Calculated properties

When ScNb<sub>2</sub>Al<sub>4</sub> (space group I4/mmm) is calculated with SevenNet-0 (machine-learned potential), the G<sub>H</sub> is 26.71 GPa, the modulus of elasticity (Hill average) is 74.24 GPa, the elastic stiffness coefficient c<sub>11</sub> is 160.4 GPa, the elastic stiffness coefficient c<sub>12</sub> is 101.2 GPa, the elastic stiffness coefficient c<sub>13</sub> is 86.89 GPa and the elastic stiffness coefficient c<sub>33</sub> is 142.4 GPa.
We ran r2SCAN+rVV10 on ordered SnS<sub>0.5</sub>Te<sub>1.5</sub> (space group P-3m1) (cell parameters taken from Mo<sub>2</sub>STe<sub>3</sub>) and found that its mean nearest-neighbour distance is 2.870 Å and its Sn-site bond length averaged over the 6 nearest neighbours is 2.923 Å.